## Y2CoAg (space group P4/mmm), (110) surface, 7.1 Å film
PBEsol results
maximum site-projected spin moment: 0.000 μ_B

## Rb2OsF6 (space group P-3m1), V_{Rb}^×, supercell of 27 atoms
r²SCAN results
remark: doubtful: the cell's symmetry or starting geometry may have kept it from a lower structure
maximum site-projected spin moment: 1.343 μ_B